Computed values

At the optB86b-vdW on r²SCAN geometries level, Ir impurity in divanadium nitride (P-31m, no. 162) (chemical-potential range limited by precipitation of the pure elements or by vacancies forming spontaneously, without other compounds as competing phases) (remark: not checked against measurements) shows an equilibrium E<sub>a</sub> for interstitial diffusion from the ground-state site, V-rich of 4.35 eV and an equilibrium E<sub>a</sub> for interstitial diffusion from the ground-state site, N-rich of 6.00 eV.